First-principles data

* InGaZnO4 with an amorphous structure, In atom (bonded to 5 O; 3.99 Å from the defect) at an O vacancy (charge 0; the missing O was bonded to 2 In and 1 Zn; nearest metals Zn at 1.7 Å, In at 1.8 Å, In at 2.2 Å, Zn at 2.7 Å and Zn at 3.1 Å): LAK on r²SCAN geometries (remark: such values missed their lab check, which had only other elements; a learned potential made the glass) nuclear quadrupole interaction constant C_Q(¹¹⁵In) 318 MHz
* amorphous In-Ga-Zn oxide (In:Ga:Zn = 5:1:6), In atom (neighbours O at 2.13, 2.22, 2.25, 2.26 and 2.31 Å; H at 1.89 Å; nearest metal Zn at 3.15 Å; 1.89 Å from the defect) at interstitial H (charge -1; as H on metal; nearest metals In at 1.9 Å, In at 2.0 Å, In at 2.2 Å, Zn at 2.9 Å and In at 3.5 Å): HSE06 on r²SCAN geometries (remark: such values missed their lab check, which had only other elements; a learned potential made the glass; usually not the lowest form at this charge; includes a lasting rearrangement of the glass) nuclear quadrupole interaction constant C_Q(¹¹⁵In) -181 MHz, quadrupolar asymmetry 0.13
* indium gallium oxide (amorphous, 3 In per 1 Ga), In atom (bonded to 6 O; to 5 O without the defect; 2.81 Å from the defect) at interstitial H (charge +1; as a hydroxyl; nearest metals In at 2.6 Å, In at 2.7 Å, In at 2.8 Å, In at 2.9 Å and In at 3.0 Å): HSE06 on r²SCAN geometries (remark: such values missed their lab check, which had only other elements; a learned potential made the glass; includes a lasting rearrangement of the glass) nuclear quadrupole interaction constant C_Q(¹¹⁵In) -262 MHz
* amorphous In-Zn oxide (In:Zn = 1:3), In atom (bonded to 5 O at 2.07 to 2.16 Å), defect-free, quenched sample 2: LAK on r²SCAN geometries (remark: such values missed their lab check, which had only other elements; a learned potential made the glass) nuclear quadrupole interaction constant C_Q(¹¹⁵In) 99 MHz